Calculated properties

Task: estimate the SevenNet-l3i5 (machine-learned potential) result for Fe3MnB2 [Fmm2].
Answer: formation energy per atom -0.36 eV atom⁻¹

Q: What does HSE06 give for Ba2SrZn3O6 [C2]?
A: The volume is 16.3 Å^3/atom.

Task: estimate the LMBJ result for CaC2-type BaO2 (shear strain of +1.2% between the [001] and [110] directions).
Answer: calculated lowest direct bandgap 4.214 eV

Task: estimate the GFN1-xTB (tight binding) result for In2Ga5AlP8 [P3m1].
Answer: volume 23.1 Å^3/atom

Q: What does r²SCAN give for Cd6S4TeSe [Cm]?
A: The avg. distance from Se to its 4 NNs is 2.668 Å and the avg. distance from Te to its 4 NNs is 2.814 Å.

Task: estimate the LDA result for AuNO2F6 [P2/m] (remark: doubtful: it includes the strain energy of another functional's geometry).
Answer: formation energy per atom -1.00 eV atom⁻¹

Q: What does r²SCAN give for Al2SbAs [P-4m2] (superlattice with 1/1 periodicity)?
A: The harmonic average of the effective mass of holes over crystal directions is 0.226 m0.

Q: What does PET-MAD-S 1.6+D3(BJ) (machine-learned potential) give for Cd2MgCaSe4 [P2/m] (remark: without LO-TO splitting)?
A: The highest-frequency Γ mode without LO–TO splitting is 251 1/cm.

Q: What does PBEsol give for wurtzite SiC ([0001] axis strained uniaxially by -4.5%)?
A: The static dielectric constant is 10.6.
In experiments on unstrained SiC (6H), the static permittivity is 10.2 (20 K, at 1-100 kHz).

Q: What does PBEsol give for Mg2PdH4 [I4/mmm]?
A: The elastic stiffness constant C33 is 188.4 GPa, the elastic stiffness constant C44 is 41.18 GPa, the VRH Poisson's ratio is 0.270, the polycrystalline P-wave velocity is 5.649 km s⁻¹, the isotropic aggregate VS is 3.170 km s⁻¹ and the elastic Debye temperature θD is 506.0 K.

Task: estimate the PBEsol result for Y2Ni3P4 [P-4m2].
Answer: elastic stiffness constant C33 247.8 GPa, elastic stiffness constant C44 109.8 GPa, VRH Poisson's ratio 0.243, polycrystalline P-wave velocity 6.738 km s⁻¹, isotropic aggregate VS 3.925 km s⁻¹ and elastic Debye temperature θD 528.4 K

Q: What does HSE06 give for LaPdIn2 [Cmcm]?
A: The formation energy per atom is -0.84 eV atom⁻¹.

Q: What does GFN1-xTB (tight binding) give for Si7C [Pmm2] ([100] axis strained uniaxially by -1.6%)?
A: The energy relative to the unstrained structure is 2.267 meV/atom and the applied uniaxial stress (σ > 0 for tension) is -2.422 GPa.

Task: estimate the r2SCAN+rVV10 result for CsKFeGeTe4 [I222].
Answer: max. atomic spin moment ms 3.510 μ_B and formation energy referenced to the I-42m phases of K2FeGeTe4 and Cs2FeGeTe4 12.26 meV/atom

Task: estimate the MS-B86bl result for Ti2AlN MAX phase ((0001) in-plane biaxial strain of +1%).
Answer: volume 13.4 Å^3/atom

Q: What does HSE06 give for TlHfS2Cl [P2_1/m]?
A: The volume is 27.3 Å^3/atom.